| Formula | Space group | System | Functional | Remark | Result |
|---|---|---|---|---|---|
| Ge₇C | P3m1 | neutral germanium vacancy (VGe) (site 3 of 7), supercell size: 32 atoms | revTPSS | - | density of states within about 0.4 eV of the Fermi level 0.238 states/eV per atom |
| hafnium tantalum niobium carbide HfTa₄Nb₂C₇ | R3m | - | optB88-vdW | - | density of states within about 0.4 eV of the Fermi level 0.304 states/eV per atom |
| intermetallic RhCo | R3̄m | neutral cobalt vacancy (VCo), supercell size: 32 atoms | GGA-PBE | - | density of states within about 0.4 eV of the Fermi level 1.462 states/eV per atom; spin polarisation near the Fermi level -30.15 %; net spin moment of the cell 35.42 μB; largest spin moment on one atom 1.933 μB |
| CoNiGe2 | Pmc21 | Fe substituting for Co, under +2% of biaxial strain in the (100) plane (on the ordered crystal's own axes), 25% Fe | GGA-PBE | - | density of states within about 0.4 eV of the Fermi level 0.474 states/eV per atom; spin polarisation near the Fermi level -12.28 %; net spin moment of the cell 1.259 μB; largest spin moment on one atom 1.024 μB |
| MoSiC₂ | P4̄m2 | indium atom occupying a molybdenum lattice site (InMo), 1/8 substitution | GGA-PBEsol | - | density of states within about 0.4 eV of the Fermi level 0.574 states/eV per atom |
| titanium tin selenide TiSnSe₄ | P3̄m1 | neutral selenium vacancy (VSe) (next to 3 Ti), supercell size: 24 atoms | PBE+D3(BJ) | - | density of states within about 0.4 eV of the Fermi level 0.390 states/eV per atom |
| titanium cobalt germanide Ti₄Co₇Ge₆ | Im3̄m | gold atom occupying a cobalt lattice site (AuCo) (4-fold site), doped with 14.3% gold | r²SCAN | - | density of states within about 0.4 eV of the Fermi level 0.604 states/eV per atom; spin polarisation near the Fermi level 25.20 %; net spin moment of the cell 5.051 μB; largest spin moment on one atom 1.151 μB |
| AuBe5-type ZrNi5 | F-43m | neutral Ni vacancy (16-fold site), 24-atom cell | GGA-PBE | doubtful | density of states within about 0.4 eV of the Fermi level 1.134 states/eV per atom; spin polarisation near the Fermi level -5.61 % |
| hafnium carbide Hf₈C₅ | R3̄m | - | GGA-PBEsol | - | density of states within about 0.4 eV of the Fermi level 0.406 states/eV per atom |
| Ag₂Ta₂S₃Te₃ | Amm2 | arsenic atom occupying a sulfur lattice site (AsS) (3-fold site), doped with 16.7% arsenic | GGA-PBE | - | density of states within about 0.4 eV of the Fermi level 0.257 states/eV per atom |
| InAl₃N₃As | P3m1 | neutral arsenic vacancy (VAs), (0001) biaxial strain ε = +3% (indexed on the ordered crystal's axes), 32 atoms per cell | RPBE | - | density of states within about 0.4 eV of the Fermi level 0.122 states/eV per atom |
| Cu3Al5 | Pmm2 | Ga substituting for Al (site 3 of 4), 5% Ga | PBE+D3(BJ) | - | density of states within about 0.4 eV of the Fermi level 0.326 states/eV per atom |
| intermetallic Ag₃Au₅Zn₈ | Pm3̄m | - | GGA-PBEsol | doubtful | density of states within about 0.4 eV of the Fermi level 0.233 states/eV per atom |
| titanium vanadium ruthenium carbide TiVRuC | P3̄m1 | boron atom occupying a carbon lattice site (B(C)) (next to 6 Ti), 1/8 substitution | GGA-PBEsol | - | density of states within about 0.4 eV of the Fermi level 0.699 states/eV per atom |
| NaAlSi | P4/nmm | Sn substituting for Al, 1 in 8 | GGA-PBEsol | - | density of states within about 0.4 eV of the Fermi level 0.177 states/eV per atom |
| Pt₂SSe₃ | P3m1 | - | LDA | - | density of states within about 0.4 eV of the Fermi level 0.241 states/eV per atom |
| hexagonal Laves phase TiFe₂ | - | vanadium atom occupying a titanium lattice site, doped with 25% vanadium | LDA | - | density of states within about 0.4 eV of the Fermi level 1.342 states/eV per atom; spin polarisation near the Fermi level -3.60 %; net spin moment of the cell 2.324 μB; largest spin moment on one atom 0.523 μB |
| intermetallic Ag₃Au₃In₂ | Pmm2 | - | LDA | - | density of states within about 0.4 eV of the Fermi level 0.275 states/eV per atom |
| Pd₄SiGe₃ | R3 | - | r²SCAN | doubtful: the average over energy may be far from the value at the Fermi level itself, and can even change the other way | density of states within about 0.4 eV of the Fermi level 0.360 states/eV per atom |
| intermetallic HfZnGa | P6̄2m | - | GGA-PBEsol | - | density of states within about 0.4 eV of the Fermi level 0.378 states/eV per atom |
| bcc lithium | - | lanthanum substitutional (LaLi), 1/54 substitution | LDA | - | density of states within about 0.4 eV of the Fermi level 0.540 states/eV per atom |
| intermetallic CoPtPdNi | Pmmm | aluminum atom occupying a nickel lattice site (AlNi), doped with 12.5% aluminum | r²SCAN | - | density of states within about 0.4 eV of the Fermi level 0.807 states/eV per atom; spin polarisation near the Fermi level -64.97 %; net spin moment of the cell 28.94 μB; largest spin moment on one atom 2.302 μB |
| face-centered cubic rhodium | - | - | r²SCAN | - | density of states within about 0.4 eV of the Fermi level 1.323 states/eV per atom |
| TiNbVN3 | C2 | - | rVV10 | - | density of states within about 0.4 eV of the Fermi level 0.572 states/eV per atom |